Compound; Case; Method; Remark; Result
adsorbate-free Al(111); "surface Al atom (bonded to 9 Al, and to W of the adsorbate; level with the adsorbate-free surface's top heavy atom) beside intact adsorbed WF6, coverage 0.91 per nm²"; RPBE ΔSCF on r2SCAN+rVV10 geometries; "its lab check passed, but had no case like this; partly dissociated, with a bond stretched by over 18%; at best metastable, as a reacted form is lower"; "core-level Al 2p3/2 binding energy (from the Fermi level, calibrated to one measured line) 72.35 eV; core-level Al 2p3/2 binding-energy shift (relative to the substrate's own line) -0.29 eV"
bare AlN(10-10); "surface Al atom (bonded to 3 N, and to C of the adsorbate; 0.1 Å above the adsorbate-free surface's top heavy atom) beside intact adsorbed AlEt3, coverage 1.08 per nm²"; HSE06 ΔSCF on r2SCAN+rVV10 geometries; "its lab check passed, but had no case like this; partly dissociated, with a bond stretched by over 18%; its calibration, in a metal, may not carry over; at best metastable, as a reacted form is lower"; core-level Al 2p3/2 binding energy (from the vacuum level of the adsorbate-free surface, calibrated to one measured line) 78.01 eV